Computed values

r2SCAN+rVV10 run on orthorhombic Ba3InSb3 [#62] finished: volume = 39.0 Å³/atom
r2SCAN+rVV10 run on tetragonal KGe2Cl5 [#140] finished: volume = 25.4 Å³/atom